DFT results

According to rVV10, Al<sub>4</sub>As<sub>3</sub>Ga<sub>2</sub>I<sub>3</sub> [Cm] (remark: doubtful: the cell and its end members may not have kept one structure) has an energy of mixing from Ga2AsI and Al2AsI in the Cm structure of 17.04 meV/atom.